DFT results

HISS + transition-state theory with a kT/h prefactor run on regular O atom near the interface of SiO2 on the polar faces of 4H-SiC, 0.9 Å into the amorphous SiO2 from interface 1, the Si face, (0001), of 4H-SiC against SiO2, total charge +1, reaction: H in a bond of the channel → H on the interface's O (remark: one path at one site in one model; not checked against measurements) finished: log10 k_f (k_f in s⁻¹, ZPE-corrected) at 125 °C = 5.3, log10 k_f (k_f in s⁻¹, ZPE-corrected) at 400 °C = 8.6, log10(k_reverse [s⁻¹]) at 125 °C, incl. ZPE = -7.0, log10(k_reverse [s⁻¹]) at 400 °C, incl. ZPE = 1.4